Calculated properties

Within HSE06 on r2SCAN geometries, an H atom (neighbours Ga at 1.62 Å (which has 4 O), In at 2.19 Å (5 O); nearest O at 2.51 and 2.52 Å) at an O vacancy holding one H (charge -1; as H on metal; the missing O was bonded to 2 In and 1 Ga; nearest metals Ga at 1.9 Å, In at 2.3 Å, In at 2.3 Å, In at 3.3 Å and In at 3.5 Å) in amorphous InGaZnO_x (In/Ga/Zn molar ratio 3/2/1) (remark: such values missed their lab check, which had only other elements; a learned potential made the glass; it may ionize in a larger cell; metals trap two of the electrons, and in HSE06 such forms are almost never as stable as charge +1) is found to have a nuclear quadrupole coupling constant C_Q of ²H of 0.055 MHz and an asymmetry parameter of the nuclear quadrupole interaction of 0.57.